Relaxed structures from a DFT study of these cases:
- N on Si's site with added H near the interface of HfO2 on Si(001)
- N on Si's site near the interface of HfO2 on Si(001)

They can include metastable forms and reference structures, such as a clean host or a free molecule. Learned potentials proposed many of the starting structures, and made any amorphous part.

A periodic cell (H4Hf39NO90Si103, charge -2, net moment 1 μB), relaxed in r2SCAN:
237
Lattice="10.8885 0 0 0 10.8885 0 -0.3885 -0.5417 31.6355" pbc="T T T"
O 1.303 9.358 0.149
O 1.162 4.158 0.274
Si 7.626 8.397 0.4
Si 0.135 10.493 0.383
Si 5.347 10.718 0.422
Si 2.383 3.093 0.549
Si 10.846 5.211 0.642
Si 7.411 3.199 0.733
Si 5.801 4.998 0.718
Si 2.367 8.235 0.689
Si 1.199 1.335 1.666
Si 9.301 9.508 1.696
Si 6.498 1.36 1.838
Si 3.941 4.142 1.927
Si 9.268 4.058 1.913
Si 6.658 6.819 1.899
Si 3.897 9.528 1.871
Si 1.103 6.772 1.967
Si 7.976 0.011 3.109
Si 10.686 2.631 3.133
Si 2.513 0.042 3.166
Si 5.242 8.154 3.228
Si 10.593 8.181 3.202
Si 5.179 2.688 3.277
Si 2.548 5.474 3.274
Si 8.012 5.496 3.293
Si 9.309 1.343 4.537
Si 1.141 4.05 4.523
Si 1.115 9.559 4.517
Si 6.617 9.555 4.527
Si 3.826 1.352 4.62
Si 6.581 4.096 4.571
Si 3.864 6.844 4.625
Si 9.334 6.841 4.651
Si 5.237 -0.001 5.921
Si 10.652 0.003 5.918
Si 2.47 2.731 5.943
Si 7.954 2.727 5.906
Si 10.707 5.437 5.925
Si 5.218 5.45 5.95
Si 2.47 8.21 5.923
Si 7.935 8.207 5.941
Si 1.106 1.378 7.287
Si 6.581 1.38 7.291
Si 3.837 4.094 7.304
Si 9.307 4.098 7.266
Si 1.143 6.82 7.304
Si 6.573 6.841 7.285
Si 3.849 9.549 7.281
Si 9.294 9.552 7.308
Si 2.483 0.027 8.627
Si 10.647 2.747 8.643
Si 7.95 5.481 8.612
Si 5.192 8.178 8.645
Si 7.933 0.022 8.671
Si 5.203 2.734 8.659
Si 2.495 5.466 8.677
Si 10.646 8.18 8.658
Si 3.821 1.366 10.02
Si 9.293 1.407 10.016
Si 1.108 4.101 10.023
Si 6.57 4.156 9.967
Si 3.856 6.829 10.036
Si 9.282 6.818 10.026
Si 6.538 9.544 10.013
Si 1.126 9.561 9.993
Si 7.914 2.807 11.315
Si 5.165 -0.007 11.386
Si 10.679 0.055 11.362
Si 2.463 2.737 11.381
Si 5.224 5.467 11.394
Si 10.65 5.47 11.397
Si 2.484 8.213 11.354
Si 7.873 8.155 11.372
Si 6.482 1.508 12.621
Si 9.256 9.564 12.627
Si 3.873 4.067 12.718
Si 9.245 4.132 12.745
Si 1.162 6.843 12.72
Si 1.151 1.368 12.798
Si 6.528 6.833 12.833
Si 3.779 9.54 12.798
Si 7.848 0.117 13.845
Si 10.632 8.232 13.974
Si 5.021 2.587 14.133
Si 10.641 2.794 14.072
Si 2.571 5.466 14.058
Si 2.657 0.186 14.204
Si 7.898 5.45 14.182
Si 5.11 8.171 14.216
Si 6.346 9.912 15.247
Si 9.188 1.387 15.285
Si 1.28 4.026 15.388
Si 9.322 6.897 15.412
Si 1.155 9.529 15.357
Si 6.477 4.021 15.476
Si 3.846 6.686 15.699
N 2.283 2.888 16.077
Si 7.911 8.57 16.385
Si 10.331 -0.223 16.501
Si 0.272 5.862 16.636
Si 1.891 7.661 16.621
Si 7.649 2.428 16.735
Si 5.179 0.554 16.847
Si 3.487 2.443 17.084
Si 5.184 5.107 17.165
O 9.106 9.601 17.16
O 6.849 7.841 17.35
O 6.575 1.321 17.363
O 4.323 3.789 17.811
H 8.357 3.051 17.892
O -0.221 0.406 18.003
H 2.046 8.064 18.044
O 4.717 10.342 18.001
O 0.024 5.391 18.181
O 5.882 5.719 18.548
O 2.816 2.02 18.573
Hf 6.045 7.901 19.16
Hf 9.305 10.184 19.263
Hf 1.099 1.322 19.426
O 7.809 8.908 19.48
O 3.962 7.842 19.565
O 1.714 10.221 19.579
Hf 3.715 9.949 19.726
O -0.202 2.776 19.761
O 8.172 0.833 19.883
Hf 10.228 4.784 19.917
O 8.697 6.1 19.863
O 6.058 2.909 20.095
Hf 4.03 3.082 20.148
O 10.221 8.687 20.23
O 4.358 0.969 20.415
Hf 6.917 4.869 20.446
O 2.564 4.478 20.488
O 8.607 3.713 20.629
O 5.557 9.61 20.602
O 10.562 0.32 20.779
O 6.647 7.02 20.811
Hf 6.371 0.78 20.861
O 4.898 5.016 21.036
O 2.077 1.899 21.119
Hf 3.378 6.527 21.117
Hf 8.547 7.763 21.154
Hf 9.309 1.958 21.367
O 0.429 5.187 21.531
Hf 0.898 9.506 21.483
O 1.565 7.563 21.572
O 2.95 9.988 21.705
O 7.615 9.933 21.946
O 7.415 1.901 22.206
O 4.059 2.889 22.271
Hf 1.756 3.707 22.284
O 4.487 7.592 22.293
O 9.202 6.22 22.434
O 6.972 4.853 22.503
Hf 3.35 0.851 22.632
O -0.149 2.751 22.584
O 5.377 0.388 22.748
O 10.14 8.595 22.731
Hf 5.764 9.016 22.768
O 3.095 5.398 22.929
Hf 0.224 6.662 22.984
Hf 5.081 4.473 23.205
O 7.49 7.911 23.242
O 9.277 0.716 23.421
O 0.971 10.435 23.371
O 2.118 2.109 23.681
Hf 8.684 9.701 23.71
Hf 7.893 5.949 24.011
Hf 0.282 1.387 24.101
Hf 6.876 1.431 24.106
O 0.93 4.962 24.065
O 1.678 7.657 24.338
O 6.056 3.19 24.403
O 3.353 -0.318 24.457
O 5.783 5.943 24.512
O 6.781 10.305 24.544
O 5.04 8.532 24.735
O 10.002 6.596 24.839
Hf 2.675 5.938 24.938
O 3.712 4.178 25.08
O 8.6 4.373 25.223
Hf 1.715 9.532 25.227
O 0.303 2.797 25.542
O 5.194 1.292 25.597
O 8.981 9.565 25.695
O 0.827 0.358 25.842
O 8.087 1.481 25.782
Hf -0.313 4.742 25.763
O 7.712 7 25.842
Hf 4.832 10.233 25.857
Hf 5.737 7.205 26.096
Hf 4.43 2.942 26.397
O 1.467 5.603 26.544
O 3.714 6.789 26.477
Hf 9.485 7.72 26.561
O 0.424 8.64 26.746
Hf 7.847 3.249 26.85
O 3.122 9.437 26.78
O 5.977 4.141 26.901
O 6.272 9.14 27.052
Hf 8.057 -0.186 27.272
O 2.563 2.652 27.35
Hf 0.529 1.779 27.364
O 9.824 3.337 27.362
O 9.952 5.94 27.51
O 4.544 0.296 27.922
O 9.865 0.445 27.853
O 7.142 1.656 28.006
Hf 2.374 6.64 28.099
O 6.167 6.685 28.114
O 8.95 8.847 28.202
O 1.478 0.181 28.575
O 7.867 4.282 28.747
O 3.718 5.26 28.662
Hf -0.027 9.677 28.689
O 4.78 2.917 28.798
Hf 3.17 9.895 28.779
Hf 5.897 4.847 28.884
Hf 10.145 4.589 29.019
O 1.69 8.425 29.01
O 0.582 2.945 29.097
O 6.987 -0.486 29.179
Hf 2.555 3.596 29.153
O 1.25 5.34 29.184
Hf 6.4 8.446 29.164
Hf 5.685 1.122 29.265
O 4.425 8.411 29.251
O 7.501 7.359 30.518
O 10.2 10.235 30.494
O 4.442 -0.041 30.626
O 2.785 2.444 30.768
O 5.368 4.884 30.794
H 7.234 2.317 30.887
O 9.779 5.136 30.891
H 2.636 7.002 31.18
O 6.083 9.031 31.597

A periodic cell (H4Hf39NO90Si103, charge -3), relaxed in r2SCAN:
237
Lattice="10.8885 0 0 0 10.8885 0 -0.3885 -0.5417 31.6355" pbc="T T T"
O 6.487 9.558 0.04
O 1.335 9.332 0.165
O 1.149 4.112 0.318
Si 7.644 8.383 0.406
Si 0.165 10.468 0.374
Si 5.371 10.712 0.457
Si 2.383 3.057 0.554
Si 7.444 3.197 0.736
Si 5.837 5.011 0.72
Si 10.853 5.189 0.654
Si 2.403 8.213 0.697
Si 1.218 1.3 1.68
Si 9.333 9.484 1.695
Si 6.535 1.357 1.855
Si 9.284 4.042 1.942
Si 3.969 4.12 1.904
Si 6.702 6.803 1.929
Si 3.921 9.508 1.894
Si 1.135 6.747 1.97
Si 8.013 -0.009 3.11
Si 10.711 2.601 3.14
Si 2.532 0.015 3.183
Si 5.272 8.13 3.241
Si 10.624 8.156 3.204
Si 5.206 2.681 3.279
Si 2.583 5.442 3.268
Si 8.042 5.477 3.324
Si 9.342 1.311 4.547
Si 1.182 4.012 4.519
Si 1.142 9.525 4.531
Si 6.655 9.53 4.526
Si 3.856 1.333 4.617
Si 6.609 4.073 4.588
Si 3.898 6.809 4.628
Si 9.375 6.816 4.665
Si 5.268 -0.027 5.907
Si 10.68 -0.033 5.932
Si 7.987 2.693 5.909
Si 10.75 5.394 5.917
Si 2.502 8.17 5.924
Si 7.967 8.18 5.949
Si 2.504 2.697 5.957
Si 5.249 5.424 5.967
Si 1.139 1.333 7.3
Si 6.612 1.339 7.281
Si 3.876 4.059 7.318
Si 9.354 4.058 7.261
Si 1.185 6.763 7.297
Si 6.611 6.812 7.299
Si 3.888 9.517 7.266
Si 9.326 9.512 7.323
Si 2.52 -0.03 8.629
Si 8.005 5.44 8.605
Si 10.682 8.108 8.643
Si 5.222 8.159 8.646
Si 7.948 -0.015 8.67
Si 5.254 2.693 8.657
Si 10.679 2.705 8.654
Si 2.532 5.424 8.691
Si 3.86 1.327 10.003
Si 9.303 1.364 10.012
Si 1.145 4.055 10.036
Si 6.641 4.106 9.956
Si 3.893 6.805 10.037
Si 9.332 6.761 10.036
Si 1.172 9.461 9.973
Si 6.566 9.511 10.03
Si 10.679 -0.063 11.275
Si 5.303 5.45 11.338
Si 5.186 -0.025 11.397
Si 2.513 2.683 11.376
Si 7.974 2.784 11.357
Si 10.696 5.414 11.428
Si 2.498 8.128 11.406
Si 7.91 8.099 11.363
Si 6.525 1.471 12.636
Si 3.939 4.092 12.643
Si 9.31 9.477 12.617
Si 1.128 1.244 12.664
Si 9.343 4.071 12.819
Si 1.204 6.728 12.815
Si 6.606 6.754 12.825
Si 3.839 9.472 12.797
Si 7.915 0.065 13.798
Si 10.617 8.121 14.026
Si 2.486 0 14.132
Si -0.121 2.637 14.06
Si 5.182 2.778 14.112
Si 2.676 5.345 14.134
Si 7.986 5.421 14.239
Si 5.17 8.09 14.176
Si 6.462 9.782 15.153
Si 9.188 1.351 15.264
Si 3.524 1.701 15.447
Si 1.622 3.606 15.392
Si 1.077 9.448 15.417
Si 6.518 4.123 15.602
Si 9.386 6.809 15.56
Si 3.911 6.696 15.711
Si 7.949 8.514 16.415
Si 10.277 -0.234 16.538
Si 1.964 7.648 16.649
Si 5.198 0.347 16.654
Si 7.606 2.384 16.713
N 0.842 4.306 16.662
Si 0.362 5.856 16.968
O 6.432 1.31 17.215
O 9.085 9.59 17.175
Si 5.182 5.252 17.304
O 6.746 7.983 17.328
H 8.318 2.858 17.927
O 4.637 10.319 17.878
O 10.574 0.46 18
O 4.238 4.155 17.992
H 2.216 8.171 18.011
O 2.612 2.103 18.513
O -0.058 5.959 18.521
O 5.984 5.919 18.605
Hf 6.026 8.039 19.199
Hf 9.247 10.261 19.319
Hf 1.046 1.442 19.372
O 7.817 8.929 19.445
O 1.635 10.297 19.543
O 3.936 7.962 19.567
Hf 3.641 10.078 19.671
O 10.616 2.912 19.79
Hf 3.846 3.183 19.756
O 8.068 0.914 19.858
O 8.522 6.167 19.924
O 5.949 3.019 20.04
Hf 10.13 4.906 20.025
O 10.191 8.75 20.245
O 4.248 1.088 20.295
O 2.512 4.538 20.45
Hf 6.835 4.977 20.463
O 5.546 9.787 20.523
O 8.497 3.77 20.612
O 10.445 0.373 20.808
Hf 6.247 1.05 20.779
O 6.561 7.279 20.974
O 4.863 5.227 21.055
Hf 3.323 6.639 21.095
O 1.937 1.906 21.152
Hf 8.528 7.857 21.215
Hf 9.267 2.042 21.353
Hf 0.853 9.586 21.453
O 0.426 5.234 21.572
O 1.503 7.645 21.567
O 2.896 10.086 21.65
O 7.737 9.824 21.89
O 7.377 1.99 22.193
O 3.959 2.995 22.18
Hf 1.763 3.739 22.241
O 4.353 7.755 22.298
O 9.191 6.231 22.424
Hf 3.328 0.955 22.549
O 6.923 4.877 22.517
O -0.203 2.814 22.605
Hf 5.814 9.018 22.637
O 5.356 0.491 22.654
O 10.128 8.613 22.758
O 3.031 5.512 22.894
Hf 0.209 6.713 22.987
Hf 4.978 4.533 23.113
O 7.505 7.918 23.341
O 0.898 10.476 23.377
O 9.196 0.793 23.482
O 2.111 2.143 23.694
Hf 8.689 9.741 23.724
Hf 7.864 5.957 24.011
Hf 0.258 1.449 24.081
Hf 6.869 1.448 24.082
O 0.909 5.009 24.09
O 1.642 7.712 24.342
O 3.338 -0.282 24.419
O 5.852 3.155 24.361
O 6.755 10.322 24.39
O 5.76 5.931 24.519
O 5.061 8.532 24.697
O 9.97 6.611 24.849
Hf 2.633 6.006 24.92
O 3.638 4.246 24.952
Hf 1.701 9.596 25.182
O 8.564 4.357 25.251
O 5.262 1.232 25.606
O 0.303 2.831 25.556
O 8.897 9.57 25.727
O 0.818 0.401 25.831
O 8.014 1.479 25.829
Hf 10.553 4.768 25.762
Hf 4.822 10.206 25.793
O 7.698 6.951 25.893
Hf 4.442 2.961 26.137
Hf 5.725 7.21 26.068
O 3.707 6.798 26.482
O 1.456 5.626 26.556
Hf 9.454 7.734 26.561
O 0.385 8.696 26.728
O 3.119 9.455 26.75
Hf 7.848 3.237 26.91
O 5.913 4.027 26.945
O 6.268 9.154 27.038
Hf 8.048 -0.172 27.331
O 2.669 2.661 27.315
Hf 0.546 1.79 27.356
O 9.829 3.338 27.395
O 9.966 5.956 27.532
O 4.549 0.316 27.947
O 9.883 0.458 27.854
O 7.193 1.659 28.111
Hf 2.384 6.621 28.102
O 6.139 6.665 28.1
O 8.955 8.848 28.227
O 1.496 0.184 28.56
O 3.741 5.249 28.673
Hf -0.011 9.675 28.652
Hf 3.182 9.897 28.731
O 7.856 4.304 28.758
Hf 5.883 4.83 28.919
Hf 10.202 4.596 29.019
O 1.699 8.413 28.983
O 0.644 2.947 29.073
O 4.832 2.932 29.112
Hf 2.638 3.554 29.135
Hf 6.405 8.421 29.131
O 1.287 5.325 29.214
O 6.994 10.367 29.209
Hf 5.682 1.112 29.301
O 4.438 8.431 29.269
O 7.509 7.368 30.522
O 10.238 10.218 30.493
O 4.47 -0.038 30.683
O 2.743 2.384 30.77
O 5.415 5.026 30.843
H 7.342 2.304 30.919
O 9.794 5.108 30.903
H 2.678 6.987 31.191

A periodic cell (H4Hf39NO90Si103, charge -1), relaxed in r2SCAN:
237
Lattice="10.8885 0 0 0 10.8885 0 -0.3885 -0.5417 31.6355" pbc="T T T"
O 1.301 9.359 0.153
O 1.159 4.158 0.276
Si 7.622 8.396 0.398
Si 0.134 10.495 0.384
Si 5.342 10.717 0.42
Si 2.381 3.094 0.547
Si 10.844 5.212 0.641
Si 7.41 3.198 0.736
Si 5.8 4.996 0.72
Si 2.365 8.234 0.689
Si 1.199 1.336 1.666
Si 9.298 9.508 1.694
Si 6.493 1.359 1.837
Si 3.938 4.141 1.927
Si 9.266 4.058 1.913
Si 6.656 6.819 1.897
Si 3.894 9.528 1.871
Si 1.101 6.772 1.966
Si 7.973 0.01 3.105
Si 10.685 2.632 3.13
Si 2.512 0.044 3.164
Si 5.241 8.153 3.225
Si 10.591 8.181 3.199
Si 5.173 2.685 3.276
Si 2.545 5.474 3.271
Si 8.01 5.496 3.29
Si 9.306 1.343 4.531
Si 1.138 4.051 4.52
Si 1.115 9.561 4.51
Si 6.617 9.553 4.523
Si 3.821 1.352 4.623
Si 6.577 4.094 4.563
Si 3.863 6.843 4.619
Si 9.332 6.84 4.648
Si 5.237 -0.004 5.916
Si 10.65 0.003 5.909
Si 2.465 2.734 5.944
Si 7.95 2.726 5.896
Si 5.217 5.449 5.941
Si 10.704 5.436 5.921
Si 2.469 8.211 5.913
Si 7.934 8.206 5.938
Si 1.095 1.379 7.283
Si 6.582 1.379 7.282
Si 3.836 4.098 7.3
Si 9.298 4.098 7.256
Si 1.142 6.825 7.292
Si 6.571 6.835 7.277
Si 3.849 9.545 7.274
Si 9.298 9.552 7.299
Si 2.481 0.027 8.611
Si 5.206 2.735 8.647
Si 10.628 2.748 8.637
Si 7.949 5.479 8.608
Si 5.195 8.17 8.636
Si 10.646 8.178 8.65
Si 7.936 0.02 8.659
Si 2.492 5.476 8.665
Si 3.82 1.365 9.996
Si 9.279 1.406 10.019
Si 1.089 4.117 9.994
Si 6.571 4.151 9.963
Si 3.856 6.829 10.035
Si 9.282 6.818 10.019
Si 6.553 9.529 9.993
Si 1.129 9.562 9.979
Si 5.175 -0.021 11.341
Si 10.672 0.043 11.348
Si 2.446 2.75 11.326
Si 7.903 2.808 11.329
Si 2.482 8.219 11.346
Si 5.234 5.467 11.388
Si 10.644 5.474 11.394
Si 7.882 8.15 11.373
Si 6.465 1.469 12.612
Si 9.264 9.562 12.634
Si 1.13 1.408 12.747
Si 3.826 4.082 12.678
Si 1.158 6.856 12.71
Si 9.248 4.13 12.752
Si 6.534 6.828 12.834
Si 3.82 9.534 12.771
Si 7.855 0.113 13.851
Si 2.575 5.494 14.041
Si 10.658 8.248 13.983
Si 2.678 0.238 14.088
Si 4.933 2.555 14.061
Si 10.653 2.799 14.083
Si 7.882 5.424 14.183
Si 5.13 8.172 14.22
Si 9.198 1.384 15.286
Si 6.385 9.888 15.262
Si 1.341 4.014 15.373
Si 9.349 6.867 15.42
Si 1.203 9.569 15.377
Si 6.431 3.968 15.484
Si 3.859 6.688 15.69
N 2.459 2.874 15.912
Si 7.946 8.542 16.404
Si 10.345 -0.214 16.517
Si 1.916 7.67 16.62
Si 7.66 2.413 16.744
Si 0.311 5.841 16.651
Si 5.238 0.51 16.895
Si 3.522 2.43 17.086
Si 5.175 5.102 17.171
O 9.145 9.582 17.156
O 6.87 7.816 17.348
O 6.628 1.281 17.399
O 4.317 3.783 17.814
H 8.36 3.085 17.876
O 10.664 0.425 18.008
H 2.08 8.065 18.042
O 4.749 10.285 18.005
O 0.048 5.388 18.19
O 2.765 2.033 18.52
O 5.873 5.72 18.536
Hf 6.044 7.915 19.159
Hf 9.306 10.191 19.277
Hf 1.094 1.327 19.456
O 7.808 8.92 19.466
O 3.962 7.841 19.566
O 1.71 10.219 19.581
Hf 3.709 9.944 19.746
O -0.204 2.784 19.762
O 8.175 0.842 19.888
Hf 10.226 4.793 19.934
O 8.696 6.104 19.859
O 6.061 2.919 20.09
Hf 4.031 3.088 20.169
O 10.214 8.693 20.244
O 4.366 0.974 20.356
O 2.56 4.478 20.491
Hf 6.919 4.872 20.456
O 8.609 3.719 20.642
O 5.558 9.611 20.606
O 10.56 0.324 20.786
O 6.643 7.024 20.799
Hf 6.368 0.783 20.859
O 4.895 5.013 21.037
O 2.091 1.902 21.122
Hf 3.38 6.531 21.128
Hf 8.537 7.773 21.165
Hf 9.303 1.961 21.382
O 0.43 5.197 21.539
Hf 0.898 9.508 21.495
O 1.568 7.57 21.576
O 2.958 9.993 21.707
O 7.624 9.928 21.935
O 7.408 1.903 22.209
O 4.069 2.882 22.275
Hf 1.754 3.719 22.297
O 4.491 7.596 22.297
O 9.201 6.233 22.43
O 6.971 4.861 22.505
O -0.146 2.758 22.583
O 5.366 0.394 22.734
Hf 3.339 0.851 22.66
O 10.149 8.609 22.746
Hf 5.764 9.027 22.777
O 3.096 5.4 22.933
Hf 0.223 6.672 22.993
Hf 5.082 4.478 23.216
O 7.49 7.916 23.239
O 9.28 0.722 23.418
O 0.991 10.458 23.363
O 2.116 2.127 23.691
Hf 8.682 9.71 23.716
Hf 7.896 5.956 24.018
Hf 0.28 1.397 24.108
Hf 6.87 1.437 24.113
O 0.93 4.969 24.069
O 1.678 7.665 24.341
O 6.055 3.196 24.409
O 3.354 -0.308 24.464
O 5.787 5.949 24.514
O 6.774 10.305 24.522
O 5.034 8.538 24.74
O 9.999 6.602 24.84
Hf 2.675 5.945 24.948
O 3.716 4.187 25.084
O 8.6 4.378 25.225
Hf 1.713 9.536 25.238
O 0.302 2.805 25.546
O 5.193 1.295 25.597
O 8.973 9.574 25.699
O 0.822 0.363 25.842
O 8.08 1.482 25.784
Hf -0.314 4.749 25.769
O 7.713 7.011 25.84
Hf 4.83 10.237 25.869
Hf 5.737 7.21 26.1
Hf 4.43 2.946 26.403
O 1.467 5.612 26.549
O 3.715 6.797 26.481
Hf 9.482 7.728 26.567
O 0.421 8.649 26.746
O 3.118 9.445 26.784
Hf 7.847 3.254 26.855
O 5.978 4.145 26.904
O 6.272 9.147 27.053
Hf 8.06 -0.179 27.286
Hf 0.53 1.787 27.371
O 2.563 2.658 27.351
O 9.825 3.344 27.366
O 9.95 5.947 27.512
O 4.544 0.3 27.925
O 9.867 0.454 27.859
O 7.142 1.661 28.012
Hf 2.378 6.648 28.108
O 6.17 6.69 28.114
O 8.95 8.855 28.207
O 1.478 0.189 28.578
O 7.867 4.287 28.749
O 3.72 5.266 28.665
Hf -0.026 9.684 28.695
O 4.779 2.921 28.797
Hf 3.169 9.903 28.789
Hf 5.898 4.852 28.886
Hf 10.145 4.596 29.022
O 1.688 8.434 29.015
O 0.583 2.952 29.1
O 6.983 -0.482 29.184
Hf 2.556 3.602 29.155
O 1.251 5.348 29.188
O 4.419 8.409 29.247
Hf 6.395 8.449 29.165
Hf 5.684 1.128 29.268
O 7.497 7.36 30.517
O 10.198 10.242 30.498
O 4.434 -0.043 30.626
O 2.786 2.446 30.769
O 5.366 4.882 30.797
H 7.234 2.316 30.891
O 9.775 5.141 30.894
H 2.637 7.002 31.182
O 6.079 9.03 31.599

A periodic cell (H4Hf39NO90Si103, charge -3), relaxed in r2SCAN:
237
Lattice="10.8885 0 0 0 10.8885 0 -0.3885 -0.5417 31.6355" pbc="T T T"
O 1.313 9.357 0.149
O 1.167 4.157 0.274
Si 7.632 8.4 0.402
Si 0.143 10.491 0.381
Si 5.356 10.724 0.426
Si 2.389 3.094 0.552
Si 10.851 5.21 0.642
Si 7.419 3.199 0.737
Si 5.809 4.998 0.719
Si 2.376 8.234 0.693
Si 1.205 1.333 1.669
Si 9.309 9.509 1.7
Si 6.507 1.362 1.846
Si 3.949 4.143 1.929
Si 9.275 4.059 1.919
Si 6.665 6.82 1.901
Si 3.905 9.529 1.875
Si 1.109 6.772 1.97
Si 7.985 0.011 3.118
Si 10.692 2.631 3.139
Si 2.52 0.04 3.172
Si 5.249 8.154 3.235
Si 10.6 8.181 3.208
Si 5.188 2.691 3.284
Si 2.554 5.473 3.279
Si 8.018 5.497 3.3
Si 9.317 1.343 4.549
Si 1.148 4.049 4.531
Si 1.121 9.557 4.529
Si 6.624 9.555 4.535
Si 3.834 1.351 4.624
Si 6.59 4.098 4.583
Si 3.87 6.843 4.634
Si 9.34 6.841 4.66
Si 5.244 0 5.932
Si 10.659 0.001 5.933
Si 7.962 2.726 5.921
Si 10.714 5.436 5.936
Si 2.476 8.207 5.937
Si 2.479 2.727 5.951
Si 5.224 5.451 5.964
Si 7.941 8.207 5.952
Si 1.117 1.375 7.301
Si 6.588 1.378 7.308
Si 3.842 4.089 7.317
Si 9.319 4.096 7.282
Si 1.15 6.814 7.321
Si 6.577 6.845 7.301
Si 3.854 9.551 7.293
Si 9.297 9.551 7.323
Si 2.491 0.025 8.648
Si 7.955 5.478 8.623
Si 7.939 0.023 8.694
Si 5.205 2.729 8.677
Si 10.662 2.745 8.661
Si 2.503 5.455 8.698
Si 5.195 8.184 8.663
Si 10.652 8.179 8.672
Si 3.824 1.364 10.05
Si 9.311 1.406 10.036
Si 6.574 4.155 9.978
Si 9.287 6.815 10.037
Si 1.13 9.557 10.013
Si 6.529 9.557 10.04
Si 1.129 4.082 10.056
Si 3.861 6.827 10.052
Si 7.915 2.8 11.323
Si 5.156 0.001 11.436
Si 10.705 0.066 11.392
Si 2.48 2.721 11.441
Si 5.221 5.459 11.408
Si 10.658 5.462 11.404
Si 2.493 8.21 11.375
Si 7.871 8.156 11.375
Si 9.258 9.566 12.621
Si 6.474 1.543 12.656
Si 9.25 4.126 12.747
Si 1.168 6.828 12.733
Si 3.92 4.045 12.767
Si 6.532 6.83 12.836
Si 3.741 9.552 12.843
Si 1.199 1.32 12.876
Si 7.843 0.116 13.836
Si 10.617 8.221 13.968
Si 10.639 2.778 14.069
Si 2.576 5.441 14.075
Si 5.057 2.596 14.242
Si 7.92 5.467 14.184
Si 5.101 8.164 14.21
Si 2.702 0.169 14.371
Si 6.318 9.926 15.227
Si 9.172 1.387 15.286
Si 1.126 9.505 15.337
Si 1.233 4.034 15.402
Si 9.306 6.923 15.405
Si 6.514 4.066 15.468
Si 3.838 6.687 15.71
N 2.138 2.909 16.222
Si 7.884 8.592 16.367
Si 10.32 -0.232 16.48
Si 0.245 5.884 16.62
Si 1.873 7.661 16.619
Si 7.615 2.425 16.725
Si 5.093 0.587 16.758
Si 3.461 2.449 17.061
Si 5.194 5.113 17.156
O 9.077 9.615 17.161
O 6.501 1.339 17.317
O 6.839 7.855 17.349
O 4.323 3.795 17.8
H 8.328 2.992 17.909
O -0.221 0.396 17.991
H 2.017 8.062 18.045
O 4.673 10.381 17.967
O 0.004 5.399 18.169
O 2.858 2.006 18.595
O 5.888 5.72 18.558
Hf 6.046 7.897 19.154
Hf 9.305 10.184 19.245
Hf 1.106 1.33 19.377
O 7.811 8.904 19.486
O 3.963 7.85 19.558
O 1.718 10.235 19.566
Hf 3.721 9.967 19.686
O -0.198 2.777 19.755
O 8.17 0.832 19.872
Hf 10.23 4.784 19.897
O 8.698 6.104 19.862
O 6.059 2.911 20.095
Hf 4.032 3.083 20.117
O 10.228 8.688 20.214
O 4.358 0.974 20.437
Hf 6.915 4.874 20.431
O 2.57 4.487 20.473
O 8.605 3.714 20.612
O 5.556 9.619 20.585
O 10.565 0.324 20.763
O 6.651 7.026 20.818
Hf 6.374 0.785 20.853
O 4.901 5.028 21.034
O 2.069 1.904 21.101
Hf 3.376 6.532 21.098
Hf 8.555 7.761 21.139
Hf 9.316 1.962 21.344
O 0.431 5.188 21.518
Hf 0.902 9.516 21.461
O 1.563 7.566 21.563
O 2.944 9.993 21.692
O 7.607 9.942 21.949
O 7.423 1.904 22.197
O 4.053 2.9 22.257
Hf 1.759 3.702 22.261
O 4.481 7.596 22.284
O 9.203 6.216 22.433
O 6.973 4.852 22.497
Hf 3.357 0.857 22.6
O -0.15 2.752 22.576
O 5.383 0.389 22.749
O 10.134 8.593 22.714
Hf 5.763 9.013 22.747
O 3.094 5.403 22.918
Hf 0.226 6.663 22.968
Hf 5.079 4.474 23.187
O 7.489 7.914 23.242
O 9.277 0.715 23.419
O 0.959 10.425 23.368
O 2.119 2.101 23.664
Hf 8.686 9.701 23.698
Hf 7.89 5.951 23.999
Hf 0.285 1.386 24.086
Hf 6.88 1.432 24.092
O 0.929 4.963 24.056
O 1.679 7.656 24.332
O 3.354 -0.321 24.446
O 6.052 3.189 24.394
O 5.778 5.943 24.504
O 6.786 10.314 24.557
O 5.046 8.532 24.724
O 10.005 6.598 24.833
Hf 2.674 5.936 24.923
O 3.708 4.175 25.069
O 8.599 4.375 25.216
Hf 1.718 9.535 25.21
O 0.304 2.796 25.532
O 5.194 1.295 25.592
O 8.986 9.561 25.686
O 0.831 0.359 25.835
O 8.09 1.487 25.776
Hf -0.313 4.742 25.751
O 7.711 6.995 25.839
Hf 4.837 10.235 25.84
Hf 5.736 7.205 26.087
Hf 4.431 2.944 26.384
O 1.466 5.598 26.535
O 3.713 6.785 26.469
Hf 9.486 7.718 26.551
O 0.426 8.638 26.741
Hf 7.846 3.25 26.841
O 3.127 9.434 26.77
O 5.975 4.142 26.895
O 6.274 9.14 27.047
Hf 8.054 -0.186 27.254
O 2.564 2.651 27.343
Hf 0.529 1.778 27.353
O 9.824 3.335 27.355
O 9.954 5.938 27.505
O 9.864 0.442 27.843
O 4.546 0.297 27.917
O 7.141 1.657 27.997
Hf 2.369 6.635 28.086
O 6.165 6.686 28.111
O 8.948 8.845 28.194
O 1.48 0.179 28.567
O 7.867 4.284 28.74
O 3.716 5.261 28.659
Hf -0.027 9.675 28.678
O 4.78 2.918 28.796
Hf 3.173 9.891 28.763
Hf 5.895 4.847 28.88
Hf 10.145 4.586 29.012
O 1.695 8.42 29.001
O 0.582 2.941 29.09
Hf 2.555 3.592 29.147
O 6.993 -0.483 29.169
O 1.249 5.336 29.177
Hf 6.41 8.448 29.158
Hf 5.686 1.121 29.259
O 4.437 8.423 29.254
O 7.508 7.365 30.518
O 10.209 10.227 30.49
O 4.456 -0.031 30.631
O 2.785 2.446 30.766
O 5.378 4.884 30.792
H 7.24 2.316 30.89
O 9.786 5.13 30.887
H 2.643 7 31.184
O 6.093 9.037 31.6
